Computed values

PdBaSi4 (#12) | r2SCAN | volume: 20.5 Å³ per atom
Al2NiTa3N (#227) | r2SCAN | volume: 13.6 Å³ per atom